{"formula": "C₆HBr₂N₃O₆", "sg": "No. 5", "case": "P = 1.5 GPa", "xc": "r2SCAN+D3(BJ)", "lowest zone-center optical phonon frequency (negative if imaginary) [cm⁻¹]": 50.02}
{"formula": "CaZrO3", "sg": "I4/mcm", "xc": "MACE-MPA-0 (machine-learned potential)", "lowest zone-center optical phonon frequency (negative if imaginary) [cm⁻¹]": -169.6}